{"compound": "beryllium at the coincidence-lattice interface of copper (111) with the nitrogen-terminated (111) face of TiN", "system": "substitution at the most compressed Cu site, coverage one solute per 0.66 nm², 4 and 3 surface cells matched, relative rotation 30°, TiN strained -2.4% and -2.4%", "method": "r2SCAN", "remark": "not checked against measurements; an idealized interface, with no sites tried inside the TiN", "energy change on moving the solute from a substitutional site in bulk Cu to the segregation site [eV]": -0.61}
{"compound": "rutile titania", "system": "F dopant on an O site adjacent to an Al dopant on a Ti site, charge +1, spin 1/2, about C1 symmetry, nucleus: Ti with 6 O at 1.86 to 2.16 Å, 2.16 Å from the atom with the most spin", "method": "r2SCAN on HSE06 geometries", "remark": "in a test radical the isotropic part was over 25% off the all-electron value", "A_iso(⁴⁷Ti) [MHz]": 3.95, "⁴⁷Ti anisotropic hyperfine coupling b (A∥ = a + 2b) [MHz]": -0.21}
{"compound": "isolated Ti adatom on the bare TaC(100) surface", "method": "RPBE", "remark": "the same calculation in r2SCAN+rVV10 missed its lab check on metal adatoms; functionals disagree on its spin", "adatom adsorption energy E_ads (gas-phase atom as zero, negative if bound) [eV]": -3.324}
{"compound": "amorphous In-Ga-Zn oxide (In:Ga:Zn = 2:1:3)", "system": "In atom (bonded to 5 O; 2.47 Å from the defect) at an O vacancy with two H 3.6 and 3.9 Å away (charge +2; as one H on metal and a hydroxyl; the missing O was bonded to 1 In and 3 Zn; the metals nearest to the vacant site are Zn at 1.7 Å, Zn at 2.2 Å, Zn at 2.2 Å, In at 2.5 Å and Zn at 3.0 Å)", "method": "LAK on r2SCAN geometries", "remark": "such values missed their lab check, which had only other elements; a learned potential made the glass", "¹¹⁵In C_Q [MHz]": 385}
{"compound": "Pd5 cluster on Ag(111)", "system": "no chemical reaction with the support", "method": "r2SCAN+rVV10", "remark": "this method missed its lab check; rests on an intact structure that is metastable against reacting with the surface", "energy difference between heaped or upright and flat-lying structures (former minus latter) [eV]": 0.86}
{"compound": "hydroxylated monoclinic HfO2(-111), with 2.3 terminal OH and 2.3 bridging OH per nm²", "system": "ordered monolayer of the aminosilane C8H21NSi (O-H* + R-SiMe2(NMe2) → O-SiMe2R* + HNMe2, R = butyl), 2.29 molecules per nm², 1 per cell", "method": "rev-vdW-DF2", "remark": "this kind of calculation missed its lab check; such changes were mostly too negative", "coating-induced vacuum level shift without band bending [eV]": -0.29}
{"compound": "wurtzite ZnO", "space_group": "P63mc", "system": "Li on Zn's site next to Li on Zn's site, charge -1, spin 1/2, about C1 symmetry, nucleus: Zn with 4 O at 1.93 to 1.99 Å, 3.55 Å from the atom with the most spin", "method": "DD-PBE0 on HSE06 geometries", "eQV_zz/h (⁶⁷Zn) [MHz]": -9.18, "site spin magnetisation (Voronoi-cell integration) [electrons]": -0.001}
{"compound": "SiH2CH3 adsorbed on Si-terminated NbSi2(10-12) precovered with 13.7 Si per nm²", "system": "1.53 nm² cell", "method": "RPBE//rev-vdW-DF2", "remark": "the same calculation in rev-vdW-DF2 missed its lab check on clean surfaces; the layer has a lower arrangement that the search missed", "formation energy referenced to gas-phase CH4, SiH4 and H2 [eV]": 0.00, "E_ads − E_ads(clean surface), positive if weaker [eV]": 0.07}
{"compound": "amorphous InGaZnO4 of low density (4.75 g/cm³)", "system": "O atom (bonded to 1 Ga and 2 Zn; 2.88 Å from the defect) at an O vacancy holding two H (charge 0; as two H on metals; the missing O was bonded to 1 In and 3 Zn; nearest metals Zn at 1.8 Å, In at 1.9 Å, Zn at 2.0 Å, Zn at 3.2 Å and Zn at 3.2 Å)", "method": "LAK on r2SCAN geometries", "remark": "such values missed their lab check; a learned potential made the glass; includes a lasting rearrangement of the glass", "¹⁷O quadrupolar coupling constant C_Q [MHz]": 4.67}
{"compound": "perovskite-type SrTiO3/SrHfO3 superlattice with (001) interfaces", "system": "alternating 3 and 1 cation planes, zero stress, space group Pc", "method": "r2SCAN+rVV10", "remark": "not checked against measurements; its symmetry isn't settled", "maximum atomic displacement of O relative to its ideal position [Å]": 0.54}
{"compound": "monoclinic zirconium oxide", "space_group": "P21/c", "system": "Y dopant on a Zr site adjacent to a N dopant on an O site, charge -1, spin 1/2, on the O site with 4 Zr at a mean 2.21 Å, about C1 symmetry, nucleus: O with 3 Zr at 2.13 to 2.24 Å and 1 Y at 2.29 Å, 2.81 Å from the atom with the most spin", "method": "r2SCAN on HSE06 geometries", "remark": "this charge is never the stable one", "quadrupolar coupling constant χ of oxygen-17 [MHz]": 1.07, "site spin magnetisation (Voronoi-cell integration) [electrons]": 0.023}
{"compound": "orthorhombic TiSi2 (titanium disilicide)", "space_group": "Fddd", "system": "Sb randomly substituted for Si, concentration 4% on the silicon sublattice, 2.9 per 100 sites overall", "method": "PBEsol", "N(E_F) [states/(eV atom)]": 0.36}